| Crystal | Symmetry | System | Functional | Remark | Result |
|---|---|---|---|---|---|
| amorphous SiO2 with 1.4 free OH per nm² | - | etch step (*O)3Si(OH) + HF(g) → (*O)2SiF(OH) + *OH (HF breaking the Si-O back bond), at the Si that starts bonded to O at 1.62, O at 1.64, O at 1.64 and O at 1.66 Å, whose 1.64 Å bond breaks, 1.45 nm² cell | transition-state theory on RPBE//r²SCAN+rVV10 | r2SCAN+rVV10 missed its lab check on barriers; a lower adsorbed state, with the proton already passed, may exist; one patch of a glass that a learned potential made; one site of one small amorphous model; the surface is metastable, as it has a lower form | log10 of the rate constant in s⁻¹ for passage from the adsorbed state through the TS at 25 °C -8.6 |
| ordered Hf0.5Zr0.5O2 | Pc, no. 7 | F–Ga complex (F_{O}–Ga_{Hf}), polar orthorhombic phase, Hf and Zr in alternate (001) planes, charge 0, on the O site with 2 Hf at 2.04 to 2.13 Å and 1 Zr at 2.17 Å | DFT (r2SCAN) | - | Q_O (Bader, single atom at r = 3.0 Å from the defect centre) -1.32 e; Q_O (Bader, single atom at r = 3.1 Å from the defect centre) -1.33 e; q_Bader(O) averaged over 2 atoms 3.2 Å from the defect center -1.33 e; q_Bader(O) averaged over 2 atoms 3.3 Å from the defect center -1.34 e; Q_O (Bader, single atom at r = 3.7 Å from the defect centre) -1.33 e; Q_O (Bader, single atom at r = 3.9 Å from the defect centre) -1.32 e |
| diamond cubic Si | Fd-3m, no. 227 | substitutional Sc (Sc_{Si}), charge +1, Sc relaxed off the site, no free-carrier scattering, 1e20 defects/cm³, 300 K, relaxation-time approximation | r²SCAN + T-matrix and Boltzmann transport | this method missed its lab check on dopants that give free carriers; rough, as its electronic state depends on the k-points; rough, as an atom is too loosely held to be harmonic; sensitive to a small gap between the defect's levels | cut-off frequency below which phonon modes account for 50% of the lattice heat conduction 1.3 THz; phonon mean free path at 50% cumulative thermal conductivity 850 nm |
| Mo2N | I41/amd | free-standing 0.55 nm diameter [110] nanowire, 12 atoms per repeat, as Mo8N4 | PBEsol on rescaled r²SCAN geometries | partly reconstructed from the ideal cut; functionals differ widely on its moments; its moments gain little, and may vanish with more k-points | max. site magnetic moment 0.00 Bohr magnetons |
| H adsorbed on clean NiAl(110), coverage 4.3 nm⁻² | - | removal of one surface atom as Ni(g), 0.92 nm² cell | r²SCAN+rVV10 | not checked against measurements; an upper bound | removal energy of the most easily removed site found, with surface species providing any ligands 5.81 eV |
| Ti | P63/mmc | dissolved Si | RPBE on r²SCAN geometries | the same calculation in r2SCAN missed its lab check | activation energy for interstitial diffusion at equilibrium, referenced to the most stable site 2.51 eV |
| the reaction RuH(PF2)2(PF3)2* → Ru(PF2)2(PF3)2* + H* on Ru(0001) | - | - | optB88-vdW//rev-vdW-DF2 | the same calculation in rev-vdW-DF2 missed its lab check; a bond is so stretched that an adsorbate may be little more than its pieces | transition-state energy relative to the adsorbed reactant 0.06 eV |
| the gas-phase reaction Ga(iPrCp)3 → Ga(iPrCp)2 + iPrCp | - | - | r²SCAN-D4//PBE0-D3(BJ) | not checked against measurements; a species has a lower, rearranged form | bond dissociation enthalpy, ΔH_298 239.8 kJ mol⁻¹ |
| the gas-phase reaction Al(CH3)2Cp → Al(cyclo[CCHCHCHCH])(CH3) + CH4 | - | - | ωB97M(2)//PBE0-D3(BJ) | not checked against measurements | reaction enthalpy at 298 K 201.8 kJ mol⁻¹ |
| gas-phase dissociative electron attachment e⁻ + 1-C4H8 → C2H5⁻ + C2H3 | - | parent molecule: 1-butene | CCSD(T)//ωB97X-D3(BJ) | not checked against measurements | thermochemical threshold at 0 K 4.44 eV |
| gaseous SnCl4(NH2Me) | - | - | PBE0-D3(BJ) | - | dipole moment of the molecule, μ 6.27 D; HOMO level -8.67 eV; calculated HOMO-LUMO separation 6.10 eV; E_ZPVE 191.6 kJ mol⁻¹; standard entropy S° at 298 K 453 J/(mol K); harmonic wavenumber of the most intense infrared absorption 373 cm-1 |
| ZrSiO4 | I41/amd, no. 141 | P–vacancy complex (P_{Si}–V_{Zr}), charge -3, C2v symmetry, local vibrational mode: the highest of 2 | DFT (r2SCAN) | - | fraction of the mode's kinetic energy localized on the defect's P atom 0.37; kinetic energy distribution (KED) fraction for the more strongly contributing of 2 O atoms located 1.50 Å from the defect P 0.26; proportion of the vibrational mode's kinetic energy carried by an O neighbour 1.50 Å away from the P of the defect (lesser share of 2 such neighbours) 0.26; tilt of the defect P atom's oscillation direction away from the c-axis 90 deg |
| the gas-phase dissociative electron attachment e⁻ + IrF3(NH2) → IrF2(NH2)⁻ + F | - | - | r²SCAN-D4//ωB97X-D3(BJ) | not checked against measurements | thermochemical threshold at 0 K 2.21 eV |
| amorphous Ta2O5 with 4.7 OH per nm² | - | reaction O-H* + MoO2Cl2 → O-MoOCl2(OH)* at a full inhibitor layer of trimethoxy(propyl)silane (bound by Si(nPr)(OMe)3 + H* → SiC5H13O2* + CH4O; 1.6 per nm²), 1.27 nm² cell, gas at 10 Pa | transition-state theory on ωB97M-V//r²SCAN+rVV10 | not checked against measurements; one patch of a glass that a learned potential made; the product can fall back, so it assumes a further step that takes 1 s; the slab has a lower form; with estimated vibrations | log10 of the site-normalized net reaction rate in s⁻¹ at 250 °C, with competing channels neglected -6.2; log10 of the site-normalized net reaction rate in s⁻¹ at 400 °C, with competing channels neglected -7.7; log10 of the site-normalized net reaction rate in s⁻¹ at 550 °C, with competing channels neglected -8.8 |
| CH3CH2CH2CH3 on Al-terminated Al3Ti(110) | - | - | detailed balance with unit sticking on r²SCAN+rVV10//rev-vdW-DF2 | the same calculation in rev-vdW-DF2 missed its lab check on binding energies | log10 k_des (s⁻¹) at 200 °C 12.4; log10 k_des (s⁻¹) at 300 °C 12.8; log10 k_des (s⁻¹) at 400 °C 13.1 |
| SiH2Cl(a) → SiH2(a) + Cl(a) on the Ir(111) facet | - | - | harmonic transition-state theory on optB88-vdW//rev-vdW-DF2 | the same calculation in rev-vdW-DF2 missed its lab check on barriers; further bonds break past the saddle | log10 of the forward rate constant in s⁻¹ at 200 °C 8.6; log10 of the forward rate constant in s⁻¹ at 300 °C 9.3; log10 of the forward rate constant in s⁻¹ at 400 °C 9.8; log₁₀(k_−1/s⁻¹), reverse step, per site with θ = 1 for each reacting adsorbate, T = 300 °C 7.8 |
| β-phase Si3N4(0001) with mixed surface termination, 6.0 NH2 plus 6.0 NH per nm² | - | etch step (*N)Si(OH)3 + H2O(g) → *NH + Si(OH)4(g) (H2O breaking the last Si-N back bond; once the site has reacted with 2 H2O), 1.50 nm² cell | transition-state theory on rev-vdW-DF2//r²SCAN+rVV10 | r2SCAN+rVV10 missed its lab check on barriers | log10 of the rate per empty site in s⁻¹ for gas-phase reactant at 1 Torr crossing the barrier at 25 °C -17.7; log10 of the rate per empty site in s⁻¹ for gas-phase reactant at 1 Torr crossing the barrier at 250 °C -9.4; log10 of the rate per empty site in s⁻¹ for gas-phase reactant at 1 Torr crossing the barrier at 600 °C -4.7; lg(k/s⁻¹) at 25 °C, reactant already adsorbed -14.8; lg(k/s⁻¹) at 250 °C, reactant already adsorbed -3.3; lg(k/s⁻¹) at 600 °C, reactant already adsorbed 2.9 |
| gas-phase reaction Pd(PMe3)4 → Pd(PMe3)3 + PMe3 | - | - | a collision-limit estimate on ωB97M-V//PBE0-D3(BJ) | not checked against measurements | upper bound on log10(k∞/s⁻¹) at 200 °C 11.9 |
| oxygen interstitial defect in a-In-Ga-O, In/Ga = 1/2 | - | at a site where it rests at charge 0 as a peroxide ion, with O bonded to Ga at 1.95 Å, In at 2.25 Å, and O bonded to Ga at 1.97 Å, In at 2.30 Å, Fermi level at the conduction band minimum, against ½O2 | hybrid DFT (HSE06) | a learned potential made the glass; not checked against measurements, and a related check on crystals missed; one site in one model | defect formation energy, q = 0 0.99 eV |
| aqueous [Al(C2H3O2)3(H2O)3] | - | octahedral, singlet, ligand bound by 3 carboxyl O; ligand, in any protonation state: acetate | B3LYP-D4/C-PCM with 12 explicit outer waters | - | mean aluminum–carboxyl oxygen bond length 1.906 Å; mean bond length ⟨Al–O_w⟩ 1.925 Å; number of solute–outer water hydrogen bonds with the solute as donor 3; no. of H-bonds accepted from outer H₂O 5 |
| the gas-phase reaction B(OSiMe3)3 → B(OSiMe3)2 + OSiMe3 | - | - | a collision-limit estimate on r²SCAN-D4//PBE0-D3(BJ) | not checked against measurements | upper bound on log10(k∞/s⁻¹) at 200 °C -43.8; upper bound on log10(k∞/s⁻¹) at 300 °C -32.3; upper bound on log10(k∞/s⁻¹) at 400 °C -24.3 |
| the reaction CH3F* → CH3* + F* on Co/Si-terminated CoSi(100) | - | - | rev-vdW-DF2 | not checked against measurements | energy change of the surface reaction, each species adsorbed on its own -1.73 eV |
| amorphous HfO2 with 6.7 OH per nm² | - | tetrakis(dimethylamido)hafnium adsorbed on a full inhibitor layer of ethanol (bound by EtOH + OH* → C2H5O* + H2O; 5.9 per nm²), 1.19 nm² cell | transition-state theory on HSE06-D3(BJ)//r²SCAN+rVV10 | not checked against measurements; one patch of a glass that a learned potential made; with estimated vibrations | Arrhenius E_a for molecular desorption at 250 °C 0.80 eV; log10 of the molecular desorption rate constant in s⁻¹ at 150 °C 9.5; log10 of the molecular desorption rate constant in s⁻¹ at 250 °C 11.3; log10 of the molecular desorption rate constant in s⁻¹ at 350 °C 12.6 |
| Si2ON2 | Cmc21, no. 36 | Ni at the Si position (Ni_{Si}), with the pure elements as reservoirs | r²SCAN with HSE06 band edges | not checked against measurements | formation energy (E_F = E_g/2) 5.49 eV; favoured charge state with the Fermi energy at the middle of the band gap -1 e |